Simulation summary

Compound	System	Theory	Remark	E$_{removal}$ (easiest site found, any ligands from the surface) [eV]
HBr-covered Si(100), 0.8 molecules/nm² adsorbed on the clean p(2×2) buckled-dimer reconstruction	removal of one surface atom as SiBr(g), 1.18 nm² supercell	HSE06//r²SCAN+rVV10	not checked against measurements; an upper bound	6.03